{"compound": "Ag", "space_group": "Fm-3m", "system": "free-standing 1.31 nm diameter [100] nanowire, 32 atoms per repeat", "method": "RPBE on rescaled r²SCAN geometries", "Fermi-level DOS per atom [states/(eV atom)]": 0.343}
{"compound": "gold", "space_group": "Fm-3m, No. 225", "system": "isolated 1.17 nm thick (110) slab, 8 monolayers", "method": "RPBE on rescaled r²SCAN geometries", "Fermi-level DOS per atom [states/(eV atom)]": 0.314}
{"compound": "amorphous solid Cu80C20", "system": "rapidly cooled from the liquid state", "method": "LDA on PBEsol geometries", "remark": "some light atoms bonded to each other; not fully relaxed; a learned potential made the glass", "g(E_F) [states/(eV atom)]": 0.27}
{"compound": "TiSi2", "space_group": "Fddd", "system": "randomly placed interstitial N atoms, 2.9 per 100 lattice sites", "method": "DFT (PBEsol)", "Fermi-level DOS per atom [states/(eV atom)]": 0.34}
{"compound": "amorphous solid Rh80B20", "system": "rapidly cooled from the liquid state", "method": "LDA on PBEsol geometries", "remark": "a learned potential made the glass", "g(E_F) [states/(eV atom)]": 1.2}
{"compound": "VSi2", "space_group": "P6222", "system": "free-standing 0.48 nm diameter [0001] nanowire, 9 atoms per repeat, as V3Si6", "method": "PBEsol on rescaled r²SCAN geometries", "remark": "partly reconstructed from the ideal cut; functionals differ widely on its moments", "Fermi-level DOS per atom [states/(eV atom)]": 0.883}
{"compound": "IrAl", "space_group": "Pm-3m", "system": "free-standing 0.81 nm diameter [111] nanowire, 20 atoms per repeat, as Al10Ir10", "method": "PBEsol on rescaled r²SCAN geometries", "Fermi-level DOS per atom [states/(eV atom)]": 0.604}
{"compound": "nickel monoaluminide", "space_group": "Pm-3m, No. 221", "system": "isolated 0.4 nm thick (110) slab, 2 monolayers", "method": "PBEsol on rescaled r²SCAN geometries", "Fermi-level DOS per atom [states/(eV atom)]": 0.749}
{"compound": "zirconium trialuminide", "space_group": "I4/mmm, No. 139", "system": "random vacancies on the Al sublattice, D023 phase, concentration of 16% on the Al sublattice, or 12.0 per 100 total lattice sites", "method": "LDA on PBEsol geometries", "remark": "a cell changed shape, which a film might not allow; not fully relaxed", "Fermi-level DOS per atom [states/(eV atom)]": 0.49}
{"compound": "molybdenum monophosphide", "space_group": "P-6m2, No. 187", "system": "isolated 1.75 nm thick (0001) slab, 11 atomic planes, Mo termination on each side, ordered O adsorption on the top surface at 5.5 atoms nm⁻²", "method": "RPBE on rescaled r²SCAN geometries", "DOS(E_F) normalised by the number of atoms in the conductor [states/(eV atom)]": 0.485}
{"compound": "TaC", "space_group": "Fm-3m", "system": "randomly placed H atoms on C sites, 5.8 per 100 lattice sites, or 12% of the C sites", "method": "r²SCAN on PBEsol geometries", "Fermi-level DOS per atom [states/(eV atom)]": 0.28}
{"compound": "elemental rhodium", "space_group": "Fm-3m, No. 225", "system": "isolated 3.08 nm thick (111) slab, 14 monolayers", "method": "RPBE on rescaled r²SCAN geometries", "remark": "functionals differ widely on its moments", "Fermi-level DOS per atom [states/(eV atom)]": 1.49}
{"compound": "scandium trialuminide", "space_group": "Pm-3m, No. 221", "system": "isolated 0.71 nm thick (111) slab, 3 atomic planes, ordered array of 3.5 O adatoms per nm² on the upper surface", "method": "r2SCAN meta-GGA", "DOS(E_F) normalised by the number of atoms in the conductor [states/(eV atom)]": 0.491}
{"compound": "rhodium aluminide", "space_group": "Pm-3m, No. 221", "system": "random vacancies on the Al sublattice, 2.8 defects per 100 lattice sites, i.e. 6% of the Al sublattice", "method": "DFT (PBEsol)", "Fermi-level DOS per atom [states/(eV atom)]": 0.15}
{"compound": "elemental ruthenium", "space_group": "P63/mmc, No. 194", "system": "randomly distributed B interstitials, concentration of 3.1 per 100 host sites", "method": "DFT (PBEsol)", "Fermi-level DOS per atom [states/(eV atom)]": 0.83}
{"compound": "Mo3Si", "space_group": "Pm-3n", "system": "randomly placed Mo atoms on Si sites, 6.2 per 100 lattice sites, or 25% of the Si sites", "method": "DFT (PBEsol)", "Fermi-level DOS per atom [states/(eV atom)]": 0.60}
{"compound": "tungsten silicide", "space_group": "I4/mmm, No. 139", "system": "W randomly substituted for Si, 3.2 defects per 100 lattice sites, i.e. 5% of the Si sublattice", "method": "LDA on PBEsol geometries", "Fermi-level DOS per atom [states/(eV atom)]": 0.23}
{"compound": "TiC", "space_group": "Fm-3m", "system": "randomly placed O atoms on C sites, 5.8 per 100 lattice sites, or 12% of the C sites", "method": "DFT (PBEsol)", "Fermi-level DOS per atom [states/(eV atom)]": 0.21}
{"compound": "amorphous solid Rh2Si", "system": "rapidly cooled from the liquid state", "method": "LDA on PBEsol geometries", "remark": "a learned potential made the glass", "g(E_F) [states/(eV atom)]": 0.74, "energy above the Pnma crystal [eV/atom]": 0.194}
{"compound": "amorphous solid Ta2Si", "system": "rapidly cooled from the liquid state", "method": "LDA on PBEsol geometries", "remark": "a learned potential made the glass", "g(E_F) [states/(eV atom)]": 0.56, "energy above the I4/mcm crystal [eV/atom]": 0.318}
{"compound": "osmium", "space_group": "P63/mmc, No. 194", "system": "isolated 0.86 nm thick (0001) slab, 4 monolayers", "method": "RPBE on rescaled r²SCAN geometries", "Fermi-level DOS per atom [states/(eV atom)]": 0.786}
{"compound": "Ir", "space_group": "Fm-3m", "system": "free-standing 1.78 nm thick (111) film, 8 atomic layers, with 7.8 H atoms/nm² adsorbed in an ordered layer on the top face", "method": "PBEsol on rescaled r²SCAN geometries", "DOS(E_F) normalised by the number of atoms in the conductor [states/(eV atom)]": 0.858}
{"compound": "cobalt metal", "space_group": "P63/mmc, No. 194", "system": "isolated 0.79 nm thick (0001) slab, 4 monolayers", "method": "DFT (PBEsol)", "remark": "a lower magnetic state may have been missed", "Fermi-level DOS per atom [states/(eV atom)]": 0.897}
{"compound": "copper dialuminide", "space_group": "I4/mcm, No. 140", "system": "isolated 1.98 nm thick (110) slab, slab of 19 atomic layers cleaved to leave Al 0.77 Å above the underlying Cu plane on each face", "method": "RPBE on rescaled r²SCAN geometries", "Fermi-level DOS per atom [states/(eV atom)]": 0.383}
{"compound": "Nb", "space_group": "Im-3m", "system": "free-standing 1.32 nm diameter [100] nanowire, 25 atoms per repeat", "method": "RPBE on rescaled r²SCAN geometries", "remark": "functionals differ widely on its moments", "Fermi-level DOS per atom [states/(eV atom)]": 1.70}
{"compound": "NbAs", "space_group": "I41md", "system": "free-standing 0.8 nm diameter [110] nanowire, 14 atoms per repeat, as Nb7As7", "method": "PBEsol + non-self-consistent spin-orbit coupling on rescaled r²SCAN geometries", "remark": "partly reconstructed from the ideal cut", "Fermi-level DOS per atom [states/(eV atom)]": 0.388}
{"compound": "CoSi", "space_group": "P213", "system": "free-standing 0.43 nm diameter [100] nanowire, 6 atoms per repeat, as Co3Si3", "method": "r2SCAN meta-GGA", "remark": "partly reconstructed from the ideal cut; magnetic here, unlike the bulk, perhaps spuriously; functionals differ widely on its moments", "Fermi-level DOS per atom [states/(eV atom)]": 0.426}
{"compound": "elemental tantalum", "space_group": "Im-3m, No. 229", "system": "randomly distributed O interstitials, concentration of 3.0 per 100 host sites", "method": "LDA on PBEsol geometries", "Fermi-level DOS per atom [states/(eV atom)]": 1.1}
{"compound": "Pd2Si", "space_group": "P-62m", "system": "free-standing 0.19 nm thick (0001) film, 1 atomic layer, both faces Pd/Si-terminated and cut 1.75 Å above the next Pd/Si layer", "method": "RPBE on rescaled r²SCAN geometries", "Fermi-level DOS per atom [states/(eV atom)]": 0.630}
{"compound": "nickel disilicide", "space_group": "Fm-3m, No. 225", "system": "randomly distributed N interstitials, concentration of 12.1 per 100 host sites", "method": "DFT (PBEsol)", "remark": "not fully relaxed", "Fermi-level DOS per atom [states/(eV atom)]": 0.24}
{"compound": "moly disilicide", "space_group": "I4/mmm, No. 139", "system": "isolated 0.59 nm thick (101) slab, 6 atomic planes, both surfaces ending in Si 0.99 Å above the adjacent Mo plane as cut, ordered F overlayer adsorbed on the upper surface at a coverage of 7.4 atoms nm⁻²", "method": "r2SCAN meta-GGA", "DOS(E_F) normalised by the number of atoms in the conductor [states/(eV atom)]": 0.313}
{"compound": "HfN", "space_group": "Fm-3m", "system": "randomly placed S atoms on N sites, 12.0 per 100 lattice sites, or 24% of the N sites", "method": "LDA on PBEsol geometries", "Fermi-level DOS per atom [states/(eV atom)]": 0.34}